{"formula": "BiSb5Te9", "sg": "P3m1", "case": "neutral vacant Sb site (site 3 of 5), 45 atoms/cell", "xc": "rev-vdW-DF2", "theoretical gap between the highest occupied and lowest unoccupied levels [eV]": 0.000}
{"formula": "GaCdCuS3", "sg": "Cm", "case": "S-site O (next to 2 Cd, 1 Cu and 1 Ga), 1 out of 18", "xc": "GGA-PBEsol", "theoretical gap between the highest occupied and lowest unoccupied levels [eV]": 0.176}
{"formula": "ζ-Nb2O5", "case": "Nb-site Li, 1 out of 8", "xc": "HSE06 hybrid DFT", "theoretical gap between the highest occupied and lowest unoccupied levels [eV]": 2.336, "net spin magnetic moment per cell [Bohr magnetons]": 4, "maximum site-projected spin moment [Bohr magnetons]": 1.463}
{"formula": "KMnSbI6", "sg": "P312", "case": "neutral I vacancy, 27-atom cell", "xc": "HSE06 hybrid DFT", "theoretical gap between the highest occupied and lowest unoccupied levels [eV]": 1.490, "net spin magnetic moment per cell [Bohr magnetons]": 16, "maximum site-projected spin moment [Bohr magnetons]": 4.521}
{"formula": "Bi2O2Te", "sg": "I4/mmm", "case": "Bi-site In, 25% In substitution", "xc": "r2SCAN+D3(BJ)", "theoretical gap between the highest occupied and lowest unoccupied levels [eV]": 0.000}
{"formula": "YO", "sg": "R-3m", "case": "neutral vacant Y site (14-fold site), 28 atoms/cell", "xc": "GGA-PBEsol", "theoretical gap between the highest occupied and lowest unoccupied levels [eV]": 0.000}
{"formula": "AlLaO3", "sg": "Imma", "case": "Al-site Ge, 25% Ge substitution", "xc": "PBE0", "theoretical gap between the highest occupied and lowest unoccupied levels [eV]": 0.000}
{"formula": "Ba2LaRuO6", "sg": "R-3", "case": "Ge substituting for Ru, 1 in 4", "xc": "GGA-PBEsol", "remark": "not the ground state", "theoretical gap between the highest occupied and lowest unoccupied levels [eV]": 0.000}
{"formula": "SnRu2Zr", "sg": "P4/mmm", "case": "neutral Sn-on-Zr antisite, 32 atoms/cell", "xc": "HSE06 hybrid DFT", "theoretical gap between the highest occupied and lowest unoccupied levels [eV]": 0.043}
{"formula": "O1-NiO2", "sg": "P-3m1", "case": "Ni-site Co, 1 out of 9", "xc": "rVV10", "theoretical gap between the highest occupied and lowest unoccupied levels [eV]": 0.123}
{"formula": "Al3GaAs3Sb", "sg": "P3m1", "xc": "GGA-PBEsol", "theoretical gap between the highest occupied and lowest unoccupied levels [eV]": 0.121}
{"formula": "La2FeCoO6", "sg": "R-3", "xc": "GGA-PBEsol", "theoretical gap between the highest occupied and lowest unoccupied levels [eV]": 0.154}
{"formula": "Mg3BN3", "sg": "P4/mmm", "case": "neutral B vacancy, 56-atom cell", "xc": "PBEsol0", "theoretical gap between the highest occupied and lowest unoccupied levels [eV]": 0.000, "net spin magnetic moment per cell [Bohr magnetons]": 3, "maximum site-projected spin moment [Bohr magnetons]": 0.432}
{"formula": "Ga6In2AsSb7", "sg": "Cm", "xc": "GGA-PBEsol", "theoretical gap between the highest occupied and lowest unoccupied levels [eV]": 0.000}
{"formula": "TiSe3", "sg": "P2_1/m", "case": "Se-site Te (site 3 of 3), 1 out of 24", "xc": "DFT-LDA", "theoretical gap between the highest occupied and lowest unoccupied levels [eV]": 0.000}
{"formula": "FeSi-type RuGe", "case": "Ge-site C, 1 out of 16", "xc": "GGA-PBEsol", "theoretical gap between the highest occupied and lowest unoccupied levels [eV]": 0.037}
{"formula": "Al7GaAs4Sb4", "sg": "R3", "case": "neutral Al-on-Sb antisite (next to 4 Al), 32 atoms/cell", "xc": "r2SCAN meta-GGA", "theoretical gap between the highest occupied and lowest unoccupied levels [eV]": 0.000}
{"formula": "Sn5Si7", "sg": "Pmm2", "case": "neutral Si vacancy (site 3 of 7), 24-atom cell", "xc": "mBEEF", "theoretical gap between the highest occupied and lowest unoccupied levels [eV]": 0.000}
{"formula": "černýite (SnCdCu2S4)", "xc": "HSE06 hybrid DFT", "theoretical gap between the highest occupied and lowest unoccupied levels [eV]": 1.050}
{"formula": "ordered Cs0.6Li0.4Br", "sg": "Cm", "case": "Br-site Se (3-fold site), 1 out of 15", "xc": "GW (G₀W₀@r2SCAN)", "theoretical gap between the highest occupied and lowest unoccupied levels [eV]": 2.755}
{"formula": "tetragonal HfSrO3", "case": "Hf-site Ta, 25% Ta substitution", "xc": "HSE06 hybrid DFT", "theoretical gap between the highest occupied and lowest unoccupied levels [eV]": 0.000}
{"formula": "chalcopyrite InCuTe2", "case": "Cu-site Ni, 1 out of 10", "xc": "DFT-LDA", "remark": "doubtful: the moment doesn't fit the electron count, so bands are partly filled on this k-mesh", "theoretical gap between the highest occupied and lowest unoccupied levels [eV]": 0.000}
{"formula": "LaCsTe2", "sg": "R-3m", "case": "neutral vacant Cs site, 28 atoms/cell", "xc": "HSE06 hybrid DFT", "theoretical gap between the highest occupied and lowest unoccupied levels [eV]": 0.000}
{"formula": "AlIn5P2As4", "sg": "P1", "case": "In-site Cd (site 1 of 5), 1 out of 15", "xc": "HSE06 hybrid DFT", "theoretical gap between the highest occupied and lowest unoccupied levels [eV]": 0.000}
{"formula": "Al3B5P5As3", "sg": "P3m1", "case": "Se substituting for P (site 1 of 5), 1 in 15", "xc": "OFR2", "theoretical gap between the highest occupied and lowest unoccupied levels [eV]": 0.000}
{"formula": "Zn3Hg4CdTe8", "sg": "Cm", "case": "Hg-site Sb (site 1 of 4), 1 out of 12", "xc": "GGA-PBEsol", "theoretical gap between the highest occupied and lowest unoccupied levels [eV]": 0.000}
{"formula": "HgInAsSe", "sg": "R3m", "case": "Ti substituting for In, 1 in 7", "xc": "DFT-LDA", "theoretical gap between the highest occupied and lowest unoccupied levels [eV]": 0.000}
{"formula": "GaInAsSb", "sg": "P-4m2", "case": "As-site Sn (next to 4 Ga), 1 out of 8", "xc": "SOGGA", "theoretical gap between the highest occupied and lowest unoccupied levels [eV]": 0.000}
{"formula": "ordered WSe1.5Te0.5", "sg": "P3m1", "case": "neutral vacant W site (site 3 of 4), 36 atoms/cell", "xc": "rev-vdW-DF2", "theoretical gap between the highest occupied and lowest unoccupied levels [eV]": 0.000}
{"formula": "Hg3Cd5S4Se4", "sg": "R3m", "xc": "r2SCAN meta-GGA", "theoretical gap between the highest occupied and lowest unoccupied levels [eV]": 0.174}
{"formula": "Hf2ZrSn2Se10", "sg": "P-1", "xc": "rev-vdW-DF2", "theoretical gap between the highest occupied and lowest unoccupied levels [eV]": 0.000}
{"formula": "In2NP", "sg": "P3m1", "case": "P-site Te (site 1 of 2), 1 out of 8", "xc": "BEEF-vdW", "theoretical gap between the highest occupied and lowest unoccupied levels [eV]": 0.000}